## Na₂Al₂O(BO₃)₂ [No. 9]
r²SCAN results
electron mass (along c): 0.49 m_e
electron mass (along a): 0.55 m_e
electron mass (along b): 0.55 m_e

## Fe₂Co [No. 63]
r²SCAN results
bulk modulus: 194 GPa